LDA run on monoclinic Ag3Al5 in Cm, no. 8, -1% biaxial strain in the (001) plane finished: near-Fermi-level density of states (DOS, window half-width ≈ 0.2 eV) = 0.258 states/eV per atom
r²SCAN run on tetragonal BaCuTe2 in P4/nmm, no. 129, +1% biaxial strain in the (001) plane finished: near-Fermi-level density of states (DOS, window half-width ≈ 0.2 eV) = 0.251 states/eV per atom, energy difference ΔE with respect to the unstrained lattice = 1.770 meV per atom, half-trace of the in-plane stress tensor (compression negative) = 0.830 GPa